Task: estimate the r²SCAN result for an In atom (bonded to 6 O; 3.97 Å from the defect) at interstitial H (charge -1; as H on metal; nearest metals Zn at 1.6 Å, Zn at 1.8 Å, Ga at 2.8 Å, Ga at 3.0 Å and In at 3.1 Å) in amorphous InGaZnO4 (cooled at 3 K/ps) (remark: such values missed their lab check, which had only other elements; a learned potential made the glass; usually not the lowest form at this charge).
Answer: ¹¹⁵In NQCC (C_Q) 172 MHz and EFG asymmetry parameter η 0.51